Computed values

We ran DFT-PBEsol on Ti-site Zr (site 1 of 2) in TiWN (space group Cm) (doped with 16.7% zirconium) and found that its density of states within about 0.4 eV of the Fermi energy is 0.396 states/eV per atom.

When neutral antisite W on the Nb sublattice in NbWSe4 (space group Pmmn) (calculated in a cell of 24 atoms) is calculated with PBE+D3(BJ) (remark: doubtful), the density of states within about 0.4 eV of the Fermi energy is 0.384 states/eV per atom.

When Zn-site Ga in MnZn (space group Pm-3m) (doped with 25% gallium) is calculated with DFT-PBEsol, the density of states within about 0.4 eV of the Fermi energy is 0.654 states/eV per atom, the degree of spin polarisation around EF is -44.82 %, the total spin magnetic moment of the cell is 10.32 μB and the largest local magnetic moment (spin contribution) is 2.553 μB.

When Ti-site Zr in Ti6Ir7Al16 (space group Fm-3m) (on 1 of 6 sublattice sites) is calculated with DFT-PBE, the density of states within about 0.4 eV of the Fermi energy is 0.467 states/eV per atom.

When NbWS2Se2 (space group P-6m2) is calculated with DFT (LDA) (remark: doubtful), the density of states within about 0.4 eV of the Fermi energy is 0.411 states/eV per atom.

When C substituting for N (next to 6 Ti) in ZrTi3Nb2N6 (space group P4/mmm) (16.7% C) is calculated with DFT (LDA), the density of states within about 0.4 eV of the Fermi energy is 0.375 states/eV per atom.

We ran DFT-PBE on a neutral Bi vacancy in half-Heusler MgCuBi (space group F-43m) (24-atom cell) and found that its density of states within about 0.4 eV of the Fermi energy is 0.284 states/eV per atom.

When Al-site Sn (4-fold site) in a sheet of CuAl2S4 (on 1 of 8 sublattice sites) is calculated with AM05, the density of states within about 0.4 eV of the Fermi energy is 0.377 states/eV per atom.